Simulation summary

Calculations on gaseous LaEtCl2⁻ (doublet, anion of: dichloro(ethyl)lanthanum) with ωB97X-D3(BJ) yield a Hirshfeld charge on the La atom of 0.23 e, a Hirshfeld charge on the ethyl ligand of -0.38 e, a Hirshfeld charge on each Cl atom of -0.42 e, a Hirshfeld spin population on the La atom of 0.90, a Hirshfeld spin population on the ethyl ligand of 0.07 and a Hirshfeld spin population on each Cl atom of 0.01.
Calculations on a Ga atom (bonded to 5 O at 1.85 to 2.02 Å) in reduced-density amorphous InGaZnO4 (ρ = 4.75 g cm⁻³) (quenched sample no. 6, free of defects) with LAK on r2SCAN geometries (remark: such values missed their lab check; a learned potential made the glass) yield a quadrupole coupling C_Q of ⁷¹Ga of -10.4 MHz.
Calculations on Pb-site Y (YPb) in orthorhombic perovskite PbZrO3 (Pbam, no. 55) (4h Wyckoff site, 8 O neighbours, mean distance 2.73 Å) with r²SCAN yield a Bader charge of the Y atom (defect charge +1) of 2.27 e and a Bader charge of the Y atom (defect charge -1) of 2.25 e.
With scalar-relativistic PBE0, we obtain for an isolated pair of neutral Zr and Re atoms (lowest electronic state found, head-on collision, by centre-of-mass energy) (remark: not checked against measurements) a distance of closest approach (at 300 eV) of 0.938 Å, a distance of closest approach (at 1000 eV) of 0.706 Å and a distance of closest approach (at 3000 eV) of 0.520 Å.
Calculations on an In atom (bonded to 5 O; 3.59 Å from the defect) at an O vacancy holding one H (charge -1; as H on metal; the missing O was bonded to 1 In and 3 Zn; nearest metals Zn at 1.6 Å, Zn at 1.8 Å, In at 2.0 Å, Zn at 2.2 Å and Zn at 3.1 Å) in amorphous phase of In-Ga-Zn-O with 5:1:6 cation stoichiometry with r²SCAN (remark: such values missed their lab check, which had only other elements; a learned potential made the glass; it may ionize in a larger cell; metals trap two of the electrons, and in HSE06 such forms are almost never as stable as charge +1) yield a quadrupole coupling C_Q of ¹¹⁵In of -210 MHz and a field-gradient asymmetry η of 0.66.
Calculations on a Pca2_1 HfO2 (001) slab in vacuum (4 cation layers) (P ∥ c, 2 H2O(ads) per face and 1 H⁺ transferred (+ face → − face) per 26 Å² cell) with r2SCAN on r2SCAN+rVV10 geometries (remark: not checked against measurements; rough, as the bare film leaves this phase) yield an energy change from the bare film (per cell, taking up H2O, negative if favorable) of -6.080 eV.
Calculations on TiO2 in the rutile structure with Al on 2 of the Ti sites and 1 O site left vacant in 16 formula units (most stable configuration found, (101)-oriented film pseudomorphic on SnO2, P1 symmetry, axes of the ideal rutile cell) with LDA (remark: the same calculation in r2SCAN+rVV10 missed its lab check; the rutile cell can't hold a distortion that may lower it; for one orientation of the dopants; r2SCAN+rVV10 missed a lab check of how strain shifts anatase's soft mode; undoped rutile TiO2 comes out much too soft) yield a soft-mode frequency along a of 56 cm-1, a soft-mode frequency along b of 56 cm-1, a soft-mode frequency along c of 56 cm-1, a soft-mode share of the ionic permittivity along a of 0.63, a soft-mode share of the ionic permittivity along b of 0.59 and a soft-mode share of the ionic permittivity along c of 0.16.
With r2SCAN+rVV10//rev-vdW-DF2, we obtain for the formation of Al(CH3CH(CH2)CH3)2Br* and TiBr3* from Al(CH3CH(CH2)CH3)2* and TiBr4* on the Al termination of γ-TiAl(110) (remark: the same calculation in rev-vdW-DF2 missed its lab check; the energy of spin polarization is rev-vdW-DF2's; the program warned about an electronic state; close to its periodic image, so may depend on the cell's size; a lower minimum lies just before the saddle; the slab's lower magnetic state isn't used) an activation barrier from the separately adsorbed reactants of 0.29 eV.